Simulation summary

We ran DFT (PBEsol) on MgCd2HgTe4 [R3m, no. 160] and found that its elastic stiffness c13 is 27.14 GPa, its elastic stiffness c33 is 64.14 GPa, its elastic stiffness c44 is 11.55 GPa, its Poisson's ratio (Voigt–Reuss–Hill average) is 0.349, its polycrystalline longitudinal sound velocity is 3.147 km s⁻¹ and its polycrystalline shear wave velocity is 1.515 km s⁻¹.
When Co2PdNi5 [R3m, no. 160] is calculated with DFT (PBEsol), the elastic stiffness c13 is 128.2 GPa, the elastic stiffness c33 is 413.9 GPa, the elastic stiffness c44 is 90.06 GPa, the maximum local spin moment is 1.755 Bohr magnetons, the Poisson's ratio (Voigt–Reuss–Hill average) is 0.297 and the polycrystalline longitudinal sound velocity is 6.148 km s⁻¹.
When MgZn2P2 [P-3m1, no. 164] is calculated with DFT (PBEsol), the elastic stiffness c13 is 36.97 GPa, the elastic stiffness c33 is 143.1 GPa, the elastic stiffness c44 is 31.19 GPa, the Poisson's ratio (Voigt–Reuss–Hill average) is 0.273, the polycrystalline longitudinal sound velocity is 5.681 km s⁻¹ and the polycrystalline shear wave velocity is 3.173 km s⁻¹.
When CsHSe [R3m] is calculated with r2SCAN meta-GGA, the elastic stiffness c13 is 7.63 GPa, the elastic stiffness c33 is 8.49 GPa, the elastic stiffness c44 is 7.34 GPa, the Poisson's ratio (Voigt–Reuss–Hill average) is 0.325, the polycrystalline longitudinal sound velocity is 2.075 km s⁻¹ and the polycrystalline shear wave velocity is 1.056 km s⁻¹.
When YFe6Si6 [P6/mmm, no. 191] is calculated with DFT (PBEsol), the elastic stiffness c13 is 103.2 GPa, the elastic stiffness c33 is 441.8 GPa, the elastic stiffness c44 is 112.9 GPa, the maximum local spin moment is 1.180 Bohr magnetons, the Poisson's ratio (Voigt–Reuss–Hill average) is 0.264 and the polycrystalline longitudinal sound velocity is 7.559 km s⁻¹.
We ran DFT (PBEsol) on TiTaMn [I4mm, no. 107] and found that its elastic stiffness c13 is 128.5 GPa, its elastic stiffness c33 is 303.9 GPa, its elastic stiffness c44 is 67.34 GPa, its Poisson's ratio (Voigt–Reuss–Hill average) is 0.326, its polycrystalline longitudinal sound velocity is 5.232 km s⁻¹ and its polycrystalline shear wave velocity is 2.659 km s⁻¹.
We ran rVV10 on W2V2S5Se3 [P3m1, no. 156] and found that its elastic stiffness c13 is 13.19 GPa, its elastic stiffness c33 is 52.90 GPa, its elastic stiffness c44 is 10.67 GPa, its maximum local spin moment is 0.826 Bohr magnetons and its Poisson's ratio (Voigt–Reuss–Hill average) is 0.257.
We ran DFT (PBEsol) on CaZrO3 [R3c] and found that its elastic stiffness c13 is 98.60 GPa, its elastic stiffness c33 is 197.5 GPa, its elastic stiffness c44 is 75.95 GPa, its Poisson's ratio (Voigt–Reuss–Hill average) is 0.289, its polycrystalline longitudinal sound velocity is 7.484 km s⁻¹ and its polycrystalline shear wave velocity is 4.074 km s⁻¹.
When RuCo2Ni [P4/mmm, no. 123] is calculated with DFT (PBEsol), the elastic stiffness c13 is 186.9 GPa, the elastic stiffness c33 is 336.6 GPa, the elastic stiffness c44 is 163.3 GPa, the maximum local spin moment is 1.244 Bohr magnetons and the Poisson's ratio (Voigt–Reuss–Hill average) is 0.275.
When MgYPt2 [P4/mmm, no. 123] is calculated with r2SCAN meta-GGA (remark: doubtful: it relaxed to a cell whose proportions differ from the given one's by over 8%), the elastic stiffness c13 is 113.6 GPa, the elastic stiffness c33 is 165.7 GPa, the elastic stiffness c44 is 46.96 GPa, the Poisson's ratio (Voigt–Reuss–Hill average) is 0.367, the polycrystalline longitudinal sound velocity is 3.900 km s⁻¹ and the polycrystalline shear wave velocity is 1.787 km s⁻¹.
We ran DFT (PBEsol) on Ru3Co6Cu5 [P3m1] (remark: doubtful) and found that its elastic stiffness c13 is 131.6 GPa, its elastic stiffness c33 is 375.4 GPa, its elastic stiffness c44 is 73.48 GPa, its maximum local spin moment is 1.635 Bohr magnetons and its Poisson's ratio (Voigt–Reuss–Hill average) is 0.322.
When ZrIrAs [P-6m2] is calculated with DFT (PBEsol), the elastic stiffness c13 is 113.0 GPa, the elastic stiffness c33 is 251.7 GPa, the elastic stiffness c44 is 90.22 GPa, the Poisson's ratio (Voigt–Reuss–Hill average) is 0.310, the polycrystalline longitudinal sound velocity is 5.073 km s⁻¹ and the polycrystalline shear wave velocity is 2.663 km s⁻¹.
When Mn2AgAl3 [P4/mmm, no. 123] is calculated with DFT (PBEsol), the elastic stiffness c13 is 109.0 GPa, the elastic stiffness c33 is 130.5 GPa, the elastic stiffness c44 is 72.38 GPa, the maximum local spin moment is 2.115 Bohr magnetons, the Poisson's ratio (Voigt–Reuss–Hill average) is 0.300 and the polycrystalline longitudinal sound velocity is 5.895 km s⁻¹.
When Na3Sn2F6Cl [R-3c, no. 167] is calculated with DFT (PBEsol), the elastic stiffness c13 is 9.45 GPa, the elastic stiffness c33 is 31.51 GPa, the elastic stiffness c44 is 6.82 GPa and the Poisson's ratio (Voigt–Reuss–Hill average) is 0.330.
We ran DFT (PBEsol) on PdNiSn2 [P-3m1, no. 164] and found that its elastic stiffness c13 is 96.16 GPa, its elastic stiffness c33 is 201.1 GPa, its elastic stiffness c44 is 75.01 GPa, its Poisson's ratio (Voigt–Reuss–Hill average) is 0.344, its polycrystalline longitudinal sound velocity is 4.473 km s⁻¹ and its polycrystalline shear wave velocity is 2.179 km s⁻¹.
When Mn4RhCo3 [I4/mmm, no. 139] is calculated with DFT (PBEsol), the elastic stiffness c13 is 173.6 GPa, the elastic stiffness c33 is 312.5 GPa, the elastic stiffness c44 is 139.6 GPa, the maximum local spin moment is 2.890 Bohr magnetons, the Poisson's ratio (Voigt–Reuss–Hill average) is 0.292 and the polycrystalline longitudinal sound velocity is 6.377 km s⁻¹.
When iron indium sulfide (FeIn2S4) [I-42m, no. 121] is calculated with DFT (PBEsol), the elastic stiffness c13 is 25.13 GPa, the elastic stiffness c33 is 46.69 GPa, the elastic stiffness c44 is 25.15 GPa, the maximum local spin moment is 3.118 Bohr magnetons, the Poisson's ratio (Voigt–Reuss–Hill average) is 0.268 and the polycrystalline longitudinal sound velocity is 3.683 km s⁻¹.
When SrMnPdAs2 [I-4m2] is calculated with r2SCAN meta-GGA, the elastic stiffness c13 is 52.32 GPa, the elastic stiffness c33 is 60.71 GPa, the elastic stiffness c44 is 29.10 GPa, the maximum local spin moment is 3.989 Bohr magnetons, the Poisson's ratio (Voigt–Reuss–Hill average) is 0.316 and the polycrystalline longitudinal sound velocity is 3.886 km s⁻¹.
We ran DFT (PBEsol) on La2AsTe [R-3m] and found that its elastic stiffness c13 is 52.48 GPa, its elastic stiffness c33 is 94.18 GPa, its elastic stiffness c44 is 55.44 GPa, its Poisson's ratio (Voigt–Reuss–Hill average) is 0.272, its polycrystalline longitudinal sound velocity is 4.170 km s⁻¹ and its polycrystalline shear wave velocity is 2.333 km s⁻¹.
When VCu2 [P6/mmm] is calculated with DFT (PBEsol), the elastic stiffness c13 is 77.81 GPa, the elastic stiffness c33 is 423.1 GPa, the elastic stiffness c44 is 51.80 GPa, the Poisson's ratio (Voigt–Reuss–Hill average) is 0.294, the polycrystalline longitudinal sound velocity is 6.071 km s⁻¹ and the polycrystalline shear wave velocity is 3.278 km s⁻¹.
When V3Mn2Al2 [R-3m, no. 166] is calculated with DFT (PBEsol), the elastic stiffness c13 is 102.9 GPa, the elastic stiffness c33 is 363.2 GPa, the elastic stiffness c44 is 86.20 GPa, the maximum local spin moment is 0.708 Bohr magnetons, the Poisson's ratio (Voigt–Reuss–Hill average) is 0.276 and the polycrystalline longitudinal sound velocity is 7.370 km s⁻¹.
When Mn2Rh3Ge [P-3m1, no. 164] is calculated with DFT (PBEsol), the elastic stiffness c13 is 134.3 GPa, the elastic stiffness c33 is 379.6 GPa, the elastic stiffness c44 is 84.39 GPa, the maximum local spin moment is 3.654 Bohr magnetons, the Poisson's ratio (Voigt–Reuss–Hill average) is 0.308 and the polycrystalline longitudinal sound velocity is 5.846 km s⁻¹.
We ran DFT (PBEsol) on Ru5Co7 [P-6m2, no. 187] (remark: doubtful) and found that its elastic stiffness c13 is 148.1 GPa, its elastic stiffness c33 is 490.0 GPa, its elastic stiffness c44 is 124.3 GPa, its maximum local spin moment is 1.684 Bohr magnetons and its Poisson's ratio (Voigt–Reuss–Hill average) is 0.275.
We ran AM05 on KBaSb [P6_3/mmc, no. 194] and found that its elastic stiffness c13 is 9.73 GPa, its elastic stiffness c33 is 47.92 GPa, its elastic stiffness c44 is 16.52 GPa, its Poisson's ratio (Voigt–Reuss–Hill average) is 0.264, its polycrystalline longitudinal sound velocity is 3.174 km s⁻¹ and its polycrystalline shear wave velocity is 1.798 km s⁻¹.
We ran DFT (PBEsol) on Fe3Co2Ni3 [P3m1, no. 156] and found that its elastic stiffness c13 is 88.58 GPa, its elastic stiffness c33 is 356.7 GPa, its elastic stiffness c44 is 70.16 GPa, its maximum local spin moment is 2.363 Bohr magnetons and its Poisson's ratio (Voigt–Reuss–Hill average) is 0.318.
When VRh2Ga [P4/mmm, no. 123] is calculated with DFT (PBEsol), the elastic stiffness c13 is 187.8 GPa, the elastic stiffness c33 is 314.2 GPa, the elastic stiffness c44 is 130.0 GPa, the Poisson's ratio (Voigt–Reuss–Hill average) is 0.302, the polycrystalline longitudinal sound velocity is 6.092 km s⁻¹ and the polycrystalline shear wave velocity is 3.247 km s⁻¹.
We ran DFT (PBEsol) on Sc2SbS [R-3m, no. 166] and found that its elastic stiffness c13 is 69.11 GPa, its elastic stiffness c33 is 143.2 GPa, its elastic stiffness c44 is 72.81 GPa, its Poisson's ratio (Voigt–Reuss–Hill average) is 0.257, its polycrystalline longitudinal sound velocity is 5.598 km s⁻¹ and its polycrystalline shear wave velocity is 3.202 km s⁻¹.
When TiPt2Al4 [R-3m, no. 166] is calculated with DFT (PBEsol), the elastic stiffness c13 is 94.43 GPa, the elastic stiffness c33 is 243.2 GPa, the elastic stiffness c44 is 63.04 GPa, the maximum local spin moment is 0.499 Bohr magnetons, the Poisson's ratio (Voigt–Reuss–Hill average) is 0.308 and the polycrystalline longitudinal sound velocity is 5.450 km s⁻¹.
When TaW2Mo [P4mm, no. 99] is calculated with DFT (PBEsol), the elastic stiffness c13 is 183.8 GPa, the elastic stiffness c33 is 478.3 GPa, the elastic stiffness c44 is 116.1 GPa, the Poisson's ratio (Voigt–Reuss–Hill average) is 0.305, the polycrystalline longitudinal sound velocity is 5.207 km s⁻¹ and the polycrystalline shear wave velocity is 2.760 km s⁻¹.
We ran DFT (PBEsol) on IrRh2Pt [P4/mmm, no. 123] and found that its elastic stiffness c13 is 220.2 GPa, its elastic stiffness c33 is 483.3 GPa, its elastic stiffness c44 is 185.9 GPa, its Poisson's ratio (Voigt–Reuss–Hill average) is 0.272, its polycrystalline longitudinal sound velocity is 5.542 km s⁻¹ and its polycrystalline shear wave velocity is 3.100 km s⁻¹.
We ran DFT (PBEsol) on ordered Mg0.5Zn0.5Sc [P4mm, no. 99] and found that its elastic stiffness c13 is 43.89 GPa, its elastic stiffness c33 is 96.64 GPa, its elastic stiffness c44 is 58.89 GPa, its Poisson's ratio (Voigt–Reuss–Hill average) is 0.237, its polycrystalline longitudinal sound velocity is 5.438 km s⁻¹ and its polycrystalline shear wave velocity is 3.193 km s⁻¹.
When MnFe2Al3 [P4/mmm, no. 123] is calculated with DFT (PBEsol), the elastic stiffness c13 is 138.2 GPa, the elastic stiffness c33 is 246.0 GPa, the elastic stiffness c44 is 143.7 GPa, the maximum local spin moment is 2.174 Bohr magnetons, the Poisson's ratio (Voigt–Reuss–Hill average) is 0.261 and the polycrystalline longitudinal sound velocity is 7.301 km s⁻¹.